| crystal | space group | system | theory | net spin moment [Bohr magnetons per atom] |
|---|---|---|---|---|
| Ba2CrSbO6 | Fm-3m, No. 225 | biaxial ε∥ = +0.75%, (111) plane | r²SCAN | 0.3 |